* germanium carbide (space group P42/mnm), using the SiC cell parameters: DD-r²SCANH theoretical Eg (direct) 3.806 eV